Computed values

cyclo[C(CH2CH3)CH2CH2CH2CH2CH] adsorbed on Mo(321) by detailed balance with unit sticking on rev-vdW-DF2 (remark: this method missed its lab check on binding energies) → log10(k_des/s⁻¹) at 200 °C -2.1, log10(k_des/s⁻¹) at 300 °C 1.5, log10(k_des/s⁻¹) at 400 °C 4.0
anatase TiO2 (space group I41/amd), Ca on Ti's site by DD-RSH-CAM → (+2/+1) thermodynamic transition level above the valence band edge 1.42 eV, (+2/+1) thermodynamic transition level below the conduction band edge 3.24 eV, (+1/-1) thermodynamic transition level above the valence band edge 1.57 eV, (+1/-1) thermodynamic transition level below the conduction band edge 3.09 eV, (-1/-2) thermodynamic transition level above the valence band edge 1.96 eV, (-1/-2) thermodynamic transition level below the conduction band edge 2.70 eV
SiO2/strained-Si0.75Ge0.25(110) (in-plane lattice constant of Si), interstitial H (charge +1; 1.3 Å into the amorphous SiO2 from the interface; nearest its centre are H at 0.0 Å, O at 1.0 Å and O at 1.9 Å) in a stack by PBEsol on HSE06 geometries (remark: atoms' shifts narrowly missed their lab check; one small model of the interface) → initial-state O 1s binding energy shift due to the defect, for a single atom 3.5 Å from the defect centre 0.43 eV, initial-state ΔBE(O 1s) due to the defect (single atom, lower ΔBE of 2 site types 3.6 Å from defect center) 0.39 eV, initial-state O 1s core-electron binding energy shift (ΔCEBE) induced by the defect on one atom lying 3.6 Å from its centre, the higher in value of 2 classes at that radius 0.46 eV, initial-state Si 2p binding energy shift due to the defect, for a single atom 3.8 Å from the defect centre 0.35 eV
amorphous In-Zn oxide (In:Zn = 1:2), O atom (bonded to 4 Zn; 3.19 Å from the defect) at interstitial H (charge -1; as a hydroxyl; nearest metals Zn at 2.5 Å, Zn at 2.5 Å, Zn at 2.7 Å, In at 2.9 Å and Zn at 3.1 Å) by LAK on r²SCAN geometries (remark: such values missed their lab check; a learned potential made the glass; it may ionize in a larger cell; metals trap two of the electrons, and in HSE06 such forms are almost never as stable as charge +1; includes a lasting rearrangement of the glass; the sign means little, as η is near 1) → ¹⁷O quadrupolar coupling constant C_Q 0.99 MHz
Sc-doped monoclinic ZrO2 (P21/c) with Sc on 6.25% of cation sites and charge-compensating vacancies on 1.56% of O sites, +2% biaxial strain relative to the polar phase's (111) plane, lowest-energy orientation for this phase, one Zr30Sc2O63 SQS cell by r²SCAN+rVV10 (remark: not checked against measurements) → relative energy (polar Pca2_1 film = 0) -6.6 meV per formula unit
beta-Si3N4, C–Ge complex (C_N–Ge_Si), charge 0, spin 1/2, on the N site with 3 Si at a mean 1.73 Å, about Cs symmetry, nucleus: Ge with 3 N at 1.82 Å and 1 C at 1.86 Å, part of the defect, 1.86 Å from the atom with the most spin by HSE06 → ⁷³Ge NQCC (eQV_zz/h) 40.0 MHz, asymmetry parameter η 0.29, site spin magnetisation (Voronoi-cell integration) 0.008 electrons, spin-up minus spin-down s occupation in the atom's PAW sphere -0.006 electrons, p-orbital spin population in the atom's PAW sphere -0.008 electrons, d contribution to the site's PAW-sphere spin magnetisation 0.011 electrons
gas-phase DI channel e⁻ + SiFBr2I → 2e⁻ + SiFBr2⁺ + I by CCSD(T)//ωB97X-D3(BJ) (remark: not checked against measurements) → thermochemical threshold at 0 K 10.96 eV
the reaction NbH2* → NbH* + H* on Si-terminated NbSi2(10-12) by optB88-vdW//rev-vdW-DF2 (remark: this method puts whole depositions too far uphill; the surface itself rearranges) → energy of reaction with all species adsorbed separately 0.05 eV
4H-SiC, Bi–vacancy complex (Bi_Si–Va_Si), at the global minimum of its migration energy profile by r²SCAN (remark: a rival form or path lies close; not checked against measurements) → relaxation volume in charge state -2 with the Fermi level at the valence band maximum 6.3 Å^3, defect relaxation volume in charge state -2 at E_F = E_CBM 5.5 Å^3
CH3 on Rh(211), 1.07 nm² of surface per periodic cell by optB88-vdW//rev-vdW-DF2 (remark: at best metastable in rev-vdW-DF2) → average binding energy per adsorbate at 11.2 per nm², with negative meaning bound -1.63 eV
monoclinic HfO2, Sr–H complex (Sr_Hf–H_i), M_tot = 1 μ_B at q = -2, M_tot = 0 μ_B at q = -3 by HISS (remark: one charge is never the lowest (negative U); the pair isn't bound at some charges; one vibration describes it poorly; such barriers missed their lab check, and real ones can be far lower) → E_b,n (classical, CC diagram, q = -2 before capture) 0.11 eV, Marcus-theory energy barrier to electron capture, initial charge -2 0.13 eV
gas-phase reaction GeH(NMe2)3 → GeH(NMe2)2 + NMe2 by PBE0-D3(BJ) (remark: not checked against measurements) → bond dissociation energy at 298 K (as an enthalpy) 287.6 kJ/mol, reaction entropy change at 298 K, 1 bar 206 J/(mol K)
monoclinic (P21/c) HfO2 with Gd on 6.25% and Sc on 6.25% of cation sites and compensating vacancies on 3.12% of O sites, σ = 0, single SQS configuration, Hf28Gd2Sc2O62 by LDA (remark: not checked against measurements) → shortest axis of the pseudocubic unit cell 5.093 Å, median of the three pseudocubic lattice parameters 5.135 Å, maximum pseudocubic lattice parameter 5.239 Å
hydrogen interstitial (H_i) in a-In-Ga-Zn-O with In:Ga:Zn = 2:1:1, site average by HSE06 (relaxed in HSE06) + transition-state theory with r²SCAN prefactors (remark: a learned potential made the glass; not checked against measurements) → log10 proton-transfer rate constant (s⁻¹) at 100 °C, O–H···O → O···H–O, lowest-barrier hop, q = +1 4.4, log10 proton-transfer rate constant (s⁻¹) at 250 °C, O–H···O → O···H–O, lowest-barrier hop, q = +1 6.8, log10 proton-transfer rate constant (s⁻¹) at 400 °C, O–H···O → O···H–O, lowest-barrier hop, q = +1 8.2
Al, migration of the Nb_Al–Va_Al pair, path: the lowest for long-range travel by PBEsol → diffusion energy barrier 2.00 eV
self-trapped holes (a peroxide at charge +2) in amorphous In-Zn oxide (In:Zn = 5:1), on atoms within a few Å of an O site at the top of the valence band, originally bonded to Zn at 1.97 Å, Zn at 1.99 Å, In at 2.11 Å, In at 2.28 Å, Fermi level at the conduction band minimum, against the perfect film by DD-PBE0 (remark: a learned potential made the glass; not checked against measurements, and a related check on crystals missed; one site in one model) → ΔE_f (charge +2) 2.44 eV
bare Ru(0001), pentanenitrile adsorbed, 1.01 nm² cell by optB88-vdW//r²SCAN+rVV10 (remark: not checked against measurements) → adsorption energy of the intact molecule, negative when bound -2.03 eV
neutral Cs atom interacting with a neutral Hg atom in vacuum, lowest potential curve found, separated-atom asymptote set to zero by scalar-relativistic Hartree-Fock (remark: not checked against measurements) → potential energy of interaction with the atoms 1.5 Å apart 51.44 eV, potential energy of interaction with the atoms 1.6 Å apart 36.40 eV, potential energy of interaction with the atoms 1.8 Å apart 19.16 eV, potential energy of interaction with the atoms 2 Å apart 10.79 eV, potential energy of interaction with the atoms 2.2 Å apart 6.426 eV, potential energy of interaction with the atoms 2.4 Å apart 3.994 eV
orthorhombic IrSi (space group Pnma, #62), H_i diffusion, at the highest-energy transition state for diffusion along [010], H coordinated by 2 Ir and 1 Si by r²SCAN (remark: rough, from a coarse k-mesh) → relaxation volume ΔV_rel 4.0 Å^3
elementary step CCH2OH* + * → CH2C* + OH* on Co(0001) by rev-vdW-DF2 (remark: this method missed its lab check) → activation energy (E_a) relative to the adsorbed reactant state 0.65 eV
orthorhombic YNiC2 (space group Amm2, #38), crystal structure from r²SCAN, cell edges a, b, c in order of increasing length by HSE06 + Boltzmann transport with a constant mean free path (remark: the same calculation in r2SCAN missed its lab check; the lattice has imaginary phonons at 295 K in one or more functionals; so anisotropic that a polycrystal's value can lie far from the mean) → apparent carrier density 1/(e·abs(⟨R_H⟩)) at 295 K 0.663 ×10²² cm⁻³, μ_H/λ at 295 K (mean free path λ in nm) 4.33 cm2/V·s
a-SiO2 (4.1 OH/nm²), reaction O-[C6H15Si]* + HfCl4 → O-HfCl3* + [C6H15Si]Cl at a full inhibitor layer of butyl(dimethylamino)dimethylsilane (bound by SiMe2(nBu)(NMe2) + H* → SiC6H15* + C2H7N; 2.1 per nm²), less one molecule per cell,, cell footprint 1.45 nm² by rev-vdW-DF2//r²SCAN+rVV10 (remark: not checked against measurements; one patch of a glass that a learned potential made; the slab has a lower form) → transition-state energy relative to the separated reactants 0.75 eV, E_TS − E_IS, with the adsorbed state as initial state (IS) 1.51 eV, reaction energy from the separated reactants to the adsorbed products -0.30 eV, reaction energy from the separated reactants to the separated products -0.04 eV
strontium-doped HfO2 in the polar Pca2_1 phase, Sr on 3.12% of cation sites with compensating V_O on 1.56% of O sites, (001) thin film under +1% epitaxial strain, equal biaxial, one Hf31SrO63 SQS supercell, single-domain, Cartesian 1 along the longest lattice vector of the polar cell, 3 along +P with fluorite as the zero of polarization by PBEsol (remark: not checked against measurements) → out-of-plane d33,f of a substrate-clamped film -4.55 pm/V
S substituting for Al at the coincidence interface of RuAl(110) with Si-terminated 3C-SiC(111), substituting for Al 1.4 Å from the interface plane, one solute atom per 1.64 nm², matched at 13:20 surface cells, rotated by 16.1°, SiC strained by 0.8% and -1.3% by r²SCAN (remark: not checked against measurements; an idealized interface, with no sites tried inside the SiC; the host has moments that may be an artifact) → solute binding energy relative to a substitutional site in bulk RuAl, negative if bound -1.07 eV